Simulation summary

r2SCAN+rVV10 run on hydroxylated m-HfO₂(1̄11) with terminal and bridging OH coverages of 2.3 and 2.3 nm⁻², Si atom (bonded to 2 Cl, and to O of the surface) of intact adsorbed SiCl2, at a coverage of 0.76/nm² (remark: at best metastable, as a reacted form is lower) finished: min. Si-Cl bond distance = 2.12 angstrom, longest Si–Cl bond = 2.40 angstrom, Si–O bond length to the surface = 1.79 angstrom, vertical distance above the highest heavy atom of the adsorbate-free surface = 1.4 angstrom
r2SCAN+rVV10 run on clean Si₀.₅Ge₀.₅(100)-p(2×2) with buckled dimers, Si atom (bonded to 3 Cl and Si) of intact adsorbed Si2Cl6, at a coverage of 0.82/nm² (remark: one random arrangement of the alloy; at best metastable, as a reacted form is lower) finished: min. Si-Cl bond distance = 2.05 angstrom, longest Si–Cl bond = 2.34 angstrom, length of the Si–Si bond = 2.47 angstrom, vertical distance above the highest heavy atom of the adsorbate-free surface = 2.5 angstrom
r2SCAN+rVV10 run on Ge(100)-p(2×2) (clean, buckled dimers), Si atom (in Cl2Si; bonded to 2 Cl, and to 2 Ge of the surface) of the adsorbed product of the step SiCl3* → SiCl2* + Cl* (earlier: Si2Cl6 dissociates at its bond to SiCl3; SiCl3 = trichlorosilyl), at a coverage of 0.78/nm² (remark: the product may have lower forms) finished: min. Si-Cl bond distance = 2.05 angstrom, longest Si–Cl bond = 2.08 angstrom, shortest adsorbate–surface Si–Ge distance = 2.45 angstrom, max. Si-Ge bond length (adsorbate-substrate) = 2.49 angstrom, vertical distance above the highest heavy atom of the adsorbate-free surface = 1.2 angstrom
r2SCAN+rVV10 run on rutile SnO₂(110) bearing terminal and bridging OH at 4.7 and 4.7 nm⁻² respectively, Si atom (in Cl5Si2; bonded to 2 Cl and Si, and to O of the surface) of the adsorbed product of the step O-H* + Si2Cl6 → O-Si(SiCl3)Cl2* + HCl (SiCl3 = trichlorosilyl), at a coverage of 0.78/nm² (remark: the product may have lower forms) finished: min. Si-Cl bond distance = 2.04 angstrom, longest Si–Cl bond = 2.07 angstrom, length of the Si–Si bond = 2.33 angstrom, Si–O bond length to the surface = 1.60 angstrom, vertical distance above the highest heavy atom of the adsorbate-free surface = 1.5 angstrom
r2SCAN+rVV10 run on Ir(111) (clean surface), Si atom (bonded to 2 Cl, and to 3 Ir of the surface) of intact adsorbed SiCl2, at a coverage of 0.98/nm² (remark: at best metastable, as a reacted form is lower) finished: min. Si-Cl bond distance = 2.04 angstrom, longest Si–Cl bond = 2.16 angstrom, shortest adsorbate–surface Si–Ir distance = 2.30 angstrom, max. Si-Ir bond length (adsorbate-substrate) = 2.89 angstrom, vertical distance above the highest heavy atom of the adsorbate-free surface = 1.9 angstrom